Calculated properties

L12 Ni$_{3}$Ge [Pm$\bar{3}$m] (at the lattice parameters of Ni$_{3}$Mn) was studied in PET-OMat-S (machine-learned potential), where its softest optical mode frequency at q = 0 (negative if unstable) equals 168.8 1/cm.
Experimentally, unstrained BN (hexagonal, P63/mmc) has a band gap of 5.9 eV (direct). BN [Fmm2] (-2.4% axial strain in the [100] direction) was studied in GFN1-xTB (tight binding), where its calculated bandgap energy equals 3.8 eV.